Within HSE06 ΔSCF on r²SCAN+rVV10 geometries, a surface Hf atom (bonded to 6 O, and to F of the adsorbate; 1.1 Å below the adsorbate-free surface's top heavy atom) beside reacted BF3 (split into BF2 (on Hf and O) and F (on Hf)) on bare (001) surface of monoclinic HfO2 (0.95 nm⁻² coverage) (remark: its lab check passed, but had no case like this; the surface is metastable, as it has a lower form; its calibration, in a metal, may not carry over; other products may be lower; less sure for a transition metal in a compound) is found to have a core-level Hf 4f7/2 binding energy (from the vacuum level of the adsorbate-free surface, calibrated to one measured line) of 22.12 eV.